First-principles data

reaction AlCl(NH₂)(g) + e⁻ → Al(NH₂)⁺(g) + Cl⁻(g) + e⁻ by CCSD(T)//ωB97X-D3(BJ) (remark: not checked against measurements) => thermochemical threshold energy at 0 K 8.22 eV
the gas-phase dissociative ionization e⁻ + SiH(OH) → Si(OH) + H⁺ + 2 e⁻ by B2GP-PLYP-D3(BJ)//ωB97X-D3(BJ) (remark: not checked against measurements) => thermochemical threshold energy at 0 K 16.62 eV
gas-phase DEA pathway from InH₃(OH₂) to H plus an InH₂(OH₂)⁻ ion consisting of weakly bound subunits by CCSD(T)//ωB97X-D3(BJ) (remark: not checked against measurements) => thermochemical threshold energy at 0 K 1.55 eV
gas-phase dissociative ionization e⁻ + WCl5(OMe2) → WCl5 + Me2O⁺ + 2 e⁻ by ωB97M-V//ωB97X-D3(BJ) (remark: not checked against measurements) => thermochemical threshold energy at 0 K 10.58 eV
gas-phase dissociative electron attachment e⁻ + EtNH2 → NHEt + H⁻, parent molecule: ethylamine by r²SCAN-D4//ωB97X-D3(BJ) (remark: not checked against measurements) => thermochemical threshold energy at 0 K 3.29 eV
gas-phase dissociative electron attachment e⁻ + RuMeF2 → RuF2 + CH3⁻ by r²SCAN-D4//ωB97X-D3(BJ) (remark: not checked against measurements) => thermochemical threshold energy at 0 K 2.19 eV
the gas-phase dissociative electron attachment e⁻ + LaI2(OH) → LaI(OH)⁻ + I by CCSD(T)//ωB97X-D3(BJ) (remark: not checked against measurements) => thermochemical threshold energy at 0 K 2.68 eV
gas-phase ion-pair formation e⁻ + SnMe3(dmp) → SnMe3⁻ + dmp⁺ (rearranged) + e⁻, dmp: 3-dimethylaminopropyl by r²SCAN-D4//ωB97X-D3(BJ) (remark: not checked against measurements) => thermochemical threshold energy at 0 K 6.22 eV
gas-phase dissociative electron attachment e⁻ + AlH2(NEt2) → AlH2⁻ + NEt2 by r²SCAN-D4//ωB97X-D3(BJ) (remark: not checked against measurements) => thermochemical threshold energy at 0 K 2.77 eV
gas-phase dissociative ionization e⁻ + InBr3(PMe3) → InBr3⁺ + PMe3 + 2 e⁻ by ωB97M-V//ωB97X-D3(BJ) (remark: not checked against measurements) => thermochemical threshold energy at 0 K 11.61 eV
gas-phase dissociative ionization e⁻ + Mo(NtBu)2(NH2)2 → Mo(NtBu)2(NH2) + NH2⁺ + 2 e⁻ by PBE0-D3(BJ)//ωB97X-D3(BJ) (remark: not checked against measurements) => thermochemical threshold energy at 0 K 14.65 eV
gas-phase ion-pair formation e⁻ + BMe2(OAc) → BMe(OAc)⁺ + CH3⁻ + e⁻ by PBE0-D3(BJ)//ωB97X-D3(BJ) (remark: not checked against measurements) => thermochemical threshold energy at 0 K 9.99 eV